Q: What does a mean-field microkinetic model on RPBE//rev-vdW-DF2 (worse than guessing on published processes) give for thermal ALD of Rh on Rh(111) from RhCp(CO)2, then (CH3)3CNH2 (doses: 10 Pa for 2 s then 100 Pa for 10 s, with 5 s purges) (remark: this model missed its lab check; the model has no sink for the precursor's carbon, so any that stays limits growth; no growth of Rh, with solid C favoured; that may be false, as this functional puts deposition too far uphill; not yet steady)?
A: The net Rh growth per cycle (300 °C) is 0.00 atoms/nm².